First-principles data

When Cu3CoY4 (Pmm2, no. 25) is calculated with r2SCAN meta-GGA, the bulk elastic modulus is 69 GPa.

We ran r2SCAN meta-GGA on NbHf5C5 (C2/m, no. 12) and found that its bulk elastic modulus is 227 GPa.

We ran r2SCAN meta-GGA on Ga3Y3Si2 (Cmcm, no. 63) and found that its bulk elastic modulus is 82 GPa.

When Sr2PO3N (Pnma, no. 62) is calculated with r2SCAN meta-GGA, the bulk elastic modulus is 88 GPa.

When Sn2Pt2NbLa (Pmn21, no. 31) is calculated with r2SCAN meta-GGA, the bulk elastic modulus is 113 GPa.

We ran r2SCAN meta-GGA on dilithium cyanamide (I4/mmm, no. 139) and found that its bulk elastic modulus is 53 GPa.

When Fe2BiSi2O9 (P1, no. 1) is calculated with r2SCAN+U+rVV10, the bulk elastic modulus is 68 GPa.

We ran r2SCAN meta-GGA on barium calcium borate fluoride (Cm, no. 8) and found that its bulk elastic modulus is 78 GPa.

We ran r2SCAN meta-GGA on ordered NbGe0.5Si0.5Sb (P-4m2, no. 115) and found that its bulk elastic modulus is 137 GPa.

When Al6Cu3Fe (P3m1, no. 156) is calculated with r2SCAN meta-GGA, the bulk elastic modulus is 116 GPa.

We ran r2SCAN+rVV10 on C10H6Br6HgN2 (C2/m) and found that its bulk elastic modulus is 14 GPa.

When SnPt9Hf2 (P4/mmm, no. 123) is calculated with r2SCAN meta-GGA, the bulk elastic modulus is 237 GPa.

We ran r2SCAN meta-GGA on Ga4AuCu3Ca2 (P-4m2, no. 115) and found that its bulk elastic modulus is 80 GPa.

When GaZnSr3 (Cmcm, no. 63) is calculated with r2SCAN+rVV10, the bulk elastic modulus is 24 GPa.

When Sr2RhCu2 (Immm) is calculated with r2SCAN meta-GGA, the bulk elastic modulus is 55 GPa.

We ran r2SCAN meta-GGA on RhAgS2 (R-3m, no. 166) and found that its bulk elastic modulus is 98 GPa.